Calculated properties

[r2SCAN+U and HSE06] MgMnTi2O6 (R3): square of the largest thickness-shear coupling factor k = 0.1 %, highest e31,f under substrate clamping = 0.17 C/m2, maximum harvesting FOM (e31,f)²/(ε_0ε_r) = 0.14 GPa